First-principles data

SiO2 (amorphous, surface OSiMe3: 2.1 nm⁻², surface OH: 2.1 nm⁻²), band of the bend of OH bonded to Si (mixed with the motion of the slab's own bonds; Si-O stretch of OH bonded to Si; one mode per cell), cell area 1.5 nm² | PBEsol (remark: not checked against measurements; one small patch, and a learned potential made the glass) | per-cell infrared absorption intensity for light polarized normal to the surface: 0.3 km/mol
Si(100)-(2×1):H with one H per dimer atom versus amorphous SiO2 with 4.1 OH nm⁻², initial uptake of bis(ethylbenzene)molybdenum with no inhibitor, p_precursor = 10 Pa | transition-state theory on r²SCAN+rVV10 (no better than guessing on published processes) (remark: this method missed its lab check on sticking probabilities; first steps on ideal surfaces, not a film's selectivity; one patch of a glass that a learned potential made; the limits are for a further step that takes 1 s or no time; the slab has a lower form; this approach missed its lab check on selectivity; uptake on H-terminated Si is rough; uptake on SiO2 is rough) | lower bound of the common logarithm of the H-terminated Si to SiO2 uptake-rate ratio at T = 150 °C: -16.2 | lower bound of the common logarithm of the H-terminated Si to SiO2 uptake-rate ratio at T = 250 °C: -13.7 | lower bound of the common logarithm of the H-terminated Si to SiO2 uptake-rate ratio at T = 350 °C: -11.4 | upper-bound log10 relative uptake rate on H-passivated Si with respect to SiO2 at 150 °C: -7.8 | upper-bound log10 relative uptake rate on H-passivated Si with respect to SiO2 at 250 °C: -3.6 | upper-bound log10 relative uptake rate on H-passivated Si with respect to SiO2 at 350 °C: -0.8
TaN (space group P-6m2), WC-type structure, in compression along [0001], other stresses relaxed | r²SCAN (remark: not checked against measurements; in r2SCAN an instability sets in before the peak) | theoretical compressive strength at the first true-stress peak: 356.1 GPa | engineering compressive strain at the ideal compressive strength: 25 % | ideal strength to Young's modulus ratio: 0.439
Cl_O in a-InGaZnO4, O position, pre-defect bond distances (Å): 1.90 (Ga), 2.13 (Zn), 2.18 (In), 2.25 (In) | r²SCAN (remark: a learned potential made the glass; not checked against measurements; one site in one model; includes a lasting rearrangement of the glass) | V_O filling energy per ½Cl2 (charge 0 vacant, +1 occupied, εF at the CBM, negative if energy is released): -2.63 eV | V_O filling energy per ½Cl2 (charge +2 vacant, +1 occupied, εF at the CBM, negative if energy is released): -2.32 eV
MoC (space group P-6m2, #187), interstitial H atom (H_i), in equilibrium with H2 at 1 bar, compound phases excluded | r²SCAN (remark: not checked against measurements) | log₁₀ solubility of H (H/host atomic ratio) at 100 °C: -12.5 | log₁₀ solubility of H (H/host atomic ratio) at 400 °C: -8.6 | log₁₀ solubility of H (H/host atomic ratio) at 800 °C: -6.8
amorphous Al2O3 with 7.2 OH per nm², surface Al atom (bonded to 4 O, and to O of the adsorbate; 1.7 Å below the adsorbate-free surface's top heavy atom) beside intact adsorbed AlMe2(OiPr), coverage 0.90 per nm² | r²SCAN on r²SCAN+rVV10 geometries (remark: one small patch, and a learned potential made the glass; the surface is metastable, as it has a lower form; a bond of the surface opens) | Al Bader charge (ground state): 2.52 e | QTAIM charge of Al in the presence of the core hole, including the hole's charge: 2.96 e
CH2NH(ads) → CHNH(ads) + H(ads) on IrAl(110) with mixed Al/Ir termination | rev-vdW-DF2 (remark: this method missed its lab check) | activation energy from the adsorbed reactant: 0.53 eV | energy of the activated complex relative to the reactant in the gas phase: -1.13 eV
NbH3Cp2 adsorbed on Si-terminated NbSi2(10-12) | detailed balance with unit sticking on rev-vdW-DF2 (remark: this method missed its lab check on binding energies) | log10 of the desorption rate constant in s⁻¹ at 200 °C: 2.1 | log10 of the desorption rate constant in s⁻¹ at 300 °C: 4.8 | log10 of the desorption rate constant in s⁻¹ at 400 °C: 6.6
free-standing HfO2 slab (parent phase: non-polar orthorhombic Pbcn, orientation: (011), cation layers: 5), orientation given in the axes of a 4.9 × 5.7 × 5.2 Å cell, both faces clean | r²SCAN+rVV10 (remark: not checked against measurements) | ΔE_bulk of the parent phase relative to the m-phase (P21/c): 120.4 meV per cation
complexation equilibrium [Mn(H2O)6]²⁺ + C3H3N2⁻ ⇌ [Mn(C3H4N2)(OH)(H2O)4]⁺ + H2O in water, ligand, in any protonation state: pyrazole | r²SCAN-D4/SMD//B3LYP-D4 with 12 explicit outer waters (remark: the same calculation in ωB97M-V/SMD missed its lab check; the method's mean absolute error on like measurements is 1.9 log units) | log K for binding at 25 °C: 6.8
IrF2 adsorbed on Ir(211) precovered with 3.7 N per nm², 1.09 nm² cell | rev-vdW-DF2 (remark: this method missed its lab check on clean surfaces; an adsorbed state may be short-lived) | formation energy w.r.t. Ir(s) + HF(g) + H2(g): 0.48 eV | ΔE_ads relative to the clean surface (positive = weaker adsorption): 0.28 eV
gas-phase dissociative electron attachment e⁻ + ZrMe(OMe) → ZrMe⁻ + OCH3 | B2GP-PLYP-D3(BJ)//ωB97X-D3(BJ) (remark: not checked against measurements; a ground state's spin is unsure; spin-contaminated) | thermodynamic threshold energy at 0 K: 4.49 eV